| compound | symmetry | method | ε_inf specified in the AMSET settings |
|---|---|---|---|
| ordered CuIn0.5Al0.5S2 | I-4 | perturbation theory (r²SCAN) | 6.9 |
| pyrite-type MgSe2 | Pa-3 | perturbation theory (r²SCAN) | 6.5 |
| CaSc2Te4 | P2/m | perturbation theory (r²SCAN) | 8.9 |
| InS | P63/mmc | perturbation theory (r²SCAN) | 6.2 |
| Ge3As2P | C2/m | perturbation theory (r²SCAN) | 12.2 |
| InAlSb2 | P-4m2 | perturbation theory (r²SCAN) | 12.2 |
| cristobalite-type BAsO4 | I-4 | perturbation theory (r²SCAN) | 2.9 |
| BiCdO3 | R3 | perturbation theory (r²SCAN) | 6.1 |